Simulation summary

Crystal, Method, Remark, Result
PdSb2(100)/trigonal La2O3(0001) interface, r²SCAN+rVV10 with HSE06 band edges, this method failed a lab check: a barrier's change between two metals on one substrate, electron barrier height 2.63 eV; hole barrier height 2.65 eV
VTc(100) deposited on Bi2Se3O10(11-1), r²SCAN+rVV10, -, smallest cross-interface atomic separation 1.81 Å; interface dipole barrier -1.25 eV
film of a-Sc2O3 on InGaSb2, r²SCAN with hybrid band edges, a learned potential made the glass; this method failed its lab check, conduction band discontinuity (Sc2O3 minus InGaSb2) 2.863 eV; valence band discontinuity (barrier for holes from InGaSb2 into Sc2O3) 2.794 eV
LaNbO4(010) on top of Bi2S3(100), r²SCAN+rVV10 with HSE06 band edges, -, hole barrier from LaNbO4 into Bi2S3 -1.90 eV